Computed values

the gas-phase dissociative electron attachment e⁻ + SiH3Et → SiH2Et⁻ + H by ωB97M-V//ωB97X-D3(BJ) (remark: not checked against measurements) -> thermochemical reaction threshold ΔE(0 K) 2.69 eV
the first transition state in the aqueous cleavage of the Ge-Si bond of Ge(OSiH3)2(SiH3)-SiH3 (a cluster model of SiGe under its native oxide) by OH⁻, 3 further explicit waters, etchant at 1 mol/L, associative path; at this point: Ge-O forms and H transfer by ωB97M-V/SMD//B3LYP-D4 -> Ge–Si(leaving group) Wiberg bond index 0.93, IAO charge on the central Ge atom 0.83 e, q$_{IAO}$(leaving Si) 0.43 e, Wiberg bond order (WBO) of the forming germanium–oxygen bond 0.19
Ti–Kr pair (neutral atoms, isolated), lowest electronic state found, spin-unrestricted by scalar-relativistic r2SCAN -> spin-squared expectation value ⟨S²⟩ at 2 Å 6.00, spin-squared expectation value ⟨S²⟩ at 2.2 Å 6.00, spin-squared expectation value ⟨S²⟩ at 2.4 Å 6.00, spin-squared expectation value ⟨S²⟩ at 2.6 Å 6.00, spin-squared expectation value ⟨S²⟩ at 2.8 Å 6.00, spin-squared expectation value ⟨S²⟩ at 3 Å 6.00
theta-Al2O3 [C2/m], interstitial H, charge 0, spin 1/2, about Cs symmetry, nucleus: Al with 6 O at 1.85 to 2.01 Å, 4.01 Å from the atom with the most spin, mean of 2 alike by HSE06 (remark: this charge is never the stable one; the isotropic part lacks core polarization) -> principal ²⁷Al hyperfine coupling of smallest magnitude 15.2 MHz, principal ²⁷Al hyperfine coupling of second-largest magnitude 15.3 MHz, largest-magnitude principal component of A(²⁷Al) 19.2 MHz